Compound; System; Functional; Remark; Thermochemical threshold energy at 0 K [eV]
reaction N₂H₂(g) + e⁻ → NH⁺(g) + NH⁻(g) + e⁻; parent molecule: diazene; B2GP-PLYP-D3(BJ)//ωB97X-D3(BJ); "not checked against measurements; a ground state's spin is unsure"; 18.32
gas-phase dissociative ionization e⁻ + SiMe2 → SiMe⁺ + CH3 + 2 e⁻; -; B2GP-PLYP-D3(BJ)//ωB97X-D3(BJ); not checked against measurements; 10.01
dissociative ionization of gaseous PtBr₂(CO) by electron impact to give PtBr₂ + CO⁺ + 2 e⁻; -; CCSD(T)//ωB97X-D3(BJ); not checked against measurements; 15.61
dissociative electron capture by gaseous PtBr(CO)₂ to give Pt(CO)₂ + Br⁻; -; PBE0-D3(BJ)//ωB97X-D3(BJ); not checked against measurements; -1.53
the gas-phase dissociative ionization e⁻ + SiFBrI2 → SiFBrI + I⁺ + 2 e⁻; -; CCSD(T)//ωB97X-D3(BJ); not checked against measurements; 13.26
gas-phase dissociative ionization e⁻ + V(NEtMe) → V⁺ + NEtMe + 2 e⁻; -; B2GP-PLYP-D3(BJ)//ωB97X-D3(BJ); not checked against measurements; 9.45
the gas-phase dissociative ionization e⁻ + Co(CO)(NO)(NCMe) → Co(CO)(NO)⁺ + MeCN + 2 e⁻; NCMe: acetonitrile; B2GP-PLYP-D3(BJ)//ωB97X-D3(BJ); not checked against measurements; 8.39
the gas-phase ion-pair formation e⁻ + Ti(OiPr)2 → Ti(OiPr)⁺ + OiPr⁻ + e⁻; -; PBE0-D3(BJ)//ωB97X-D3(BJ); not checked against measurements; 9.18
the gas-phase dissociative electron attachment e⁻ + Ni(CO)(PF3) → Ni(CO)⁻ + PF3; -; PBE0-D3(BJ)//ωB97X-D3(BJ); not checked against measurements; 1.03
the gas-phase dissociative electron attachment e⁻ + C2F3I → C2F3⁻ + I; parent molecule: trifluoroiodoethylene; PBE0-D3(BJ)//ωB97X-D3(BJ); not checked against measurements; 0.74
the gas-phase ion-pair formation e⁻ + TaEtCl2 → TaEtCl⁺ (rearranged) + Cl⁻ + e⁻; -; CCSD(T)//ωB97X-D3(BJ); "not checked against measurements; a ground state's spin is unsure"; 8.20
the gas-phase dissociative ionization e⁻ + WO2(NMe2)2 → WO(NMe2)2 + O⁺ + 2 e⁻; -; PBE0-D3(BJ)//ωB97X-D3(BJ); not checked against measurements; 20.96
gas-phase electron-impact dissociative ionization IrS + e⁻ → S⁺ + Ir + 2e⁻; -; PBE0-D3(BJ)//ωB97X-D3(BJ); "not checked against measurements; includes a large, rough spin-orbit shift"; 14.61
dissociative electron capture by gaseous HfI₄ to give HfI₃ + I⁻; -; B2GP-PLYP-D3(BJ)//ωB97X-D3(BJ); not checked against measurements; 0.99
gas-phase dissociative electron attachment e⁻ + SiMe2(OMe) → SiMe(OMe) + CH3⁻; -; CCSD(T)//ωB97X-D3(BJ); not checked against measurements; 2.10
gas-phase dissociative ionization e⁻ + Mo(Me-amd) → Mo + Me-amd⁺ (rearranged) + 2 e⁻; Me-amd: N,N'-dimethylacetamidinato; ωB97M-V//ωB97X-D3(BJ); not checked against measurements; 10.87